First-principles data

We ran ωB97M-V//ωB97X-D3(BJ) on gaseous TaO(OH) (name: hydroxooxotantalum) and found that its Ta 5d component of the MO hosting the attached electron after geometry relaxation of the anion is 75 %, its Ta 6s component of the MO hosting the attached electron after geometry relaxation of the anion is 11 %, its O 2p component of the MO hosting the attached electron after geometry relaxation of the anion is 5 %, its excess-electron orbital weight outside the occupied free-atom shells (relaxed anion) is 8 % and its RMS radius of the excess-electron orbital in the relaxed anion is 1.5 Å.